N_O in amorphous Ga-Zn oxide (Ga:Zn = 1:1), Fermi level at the conduction band edge, reference states ½N2 and ½O2, oxygen site with original nearest neighbors Ga (1.89 Å) and Zn (1.94, 1.97, 2.05 Å) | HSE06 (relaxed in HSE06) (remark: a learned potential made the glass; not checked against measurements, and a related check on crystals missed; one site in one model) | energy required to form the defect in charge state +1: 6.17 eV | energy required to form the defect in charge state 0: 4.75 eV | energy required to form the defect in charge state -1: 3.10 eV
CH3NCH on the (321) surface of molybdenum | optB88-vdW//rev-vdW-DF2 (remark: the same calculation in rev-vdW-DF2 missed its lab check) | formation energy referenced to gas-phase CH4, NH3 and H2: 0.77 eV
CHC on the (0001) surface of ruthenium precovered with 7.9 CO species per nm², supercell area of 1.02 nm² | rev-vdW-DF2 (remark: this method missed its lab check on clean surfaces) | formation energy relative to CH4(g) and H2(g): 2.13 eV | weakening of adsorption relative to the clean surface (positive if weaker): 0.29 eV
CCCCC on the (111) surface of iridium | rev-vdW-DF2 (remark: this method missed its lab check) | formation energy relative to CH4(g) and H2(g): 8.87 eV
substitutional F at the O site in amorphous InGaZnO4, Fermi level at the conduction band edge, reference states ½F2 and ½O2, oxygen site with original nearest neighbors Ga (1.83 Å) and In (2.11, 2.18, 2.27 Å) | HSE06 (relaxed in HSE06) (remark: a learned potential made the glass; not checked against measurements; one site in one model) | energy required to form the defect in charge state +1: -0.57 eV
incoming H atom adsorbed on Rh(111) with 13.9 F per nm² already on the surface, supercell area of 1.01 nm² | rev-vdW-DF2 (remark: this method missed its lab check on clean surfaces; an adsorbed atom has sunk below the surface) | formation energy referenced to gas-phase H2: 0.37 eV | weakening of adsorption relative to the clean surface (positive if weaker): 0.89 eV
ring-C6 adsorbed on Si-terminated CoSi2(111), ring-C6: a ring of bare carbon atoms | optB88-vdW//rev-vdW-DF2 (remark: the same calculation in rev-vdW-DF2 missed its lab check) | formation energy relative to CH4(g) and H2(g): 13.33 eV
N_O in amorphous Ga-Zn oxide (Ga:Zn = 2:1), O site, originally CN = 3 with r(O–Ga) = 1.83, 1.94 Å and r(O–Zn) = 2.09 Å, E_C − E_F = 0, w.r.t. ½N2 and ½O2 | DFT-r2SCAN (remark: a learned potential made the glass; not checked against measurements, and a related check on crystals missed; one site in one model; includes a lasting rearrangement of the glass) | energy required to form the defect in charge state +1: 6.28 eV
cyclo[CH(SiI2)CHCHCHCH] adsorbate on IrSi(011) with Si termination (axes b < a < c) | rev-vdW-DF2 (remark: this method missed its lab check; some starts fell apart, so it may be short-lived) | formation energy with HI(g), SiH4(g), CH4(g) and H2(g) as reference species: 1.10 eV
self-trapped holes (a peroxide at charge +2) in amorphous In-Ga-Zn oxide (In:Ga:Zn = 5:1:6), on atoms within a few Å of an O site at the top of the valence band, originally bonded to Zn at 1.96 Å, Zn at 1.98 Å, Zn at 2.00 Å, In at 2.15 Å, Fermi level at the conduction band minimum, against the perfect film | DFT-r2SCAN (remark: a learned potential made the glass; not checked against measurements, and a related check on crystals missed; a single hole may be bound too weakly; one site in one model; includes a lasting rearrangement of the glass; a lower form of another sort isn't counted; the holes would rather be in the valence band) | energy required to form the defect in charge state +1: 1.63 eV
CH3CCHC(CH3)O adsorbed on Al/Ir-terminated IrAl(110) | RPBE//rev-vdW-DF2 (remark: the same calculation in rev-vdW-DF2 missed its lab check) | formation energy referenced to gas-phase CH4, H2O and H2: 5.95 eV
adsorbed SiN(CH3)2 on Si-terminated C54-TiSi2(111) | RPBE//rev-vdW-DF2 (remark: the same calculation in rev-vdW-DF2 missed its lab check) | formation energy with CH4(g), NH3(g), SiH4(g) and H2(g) as reference species: 2.33 eV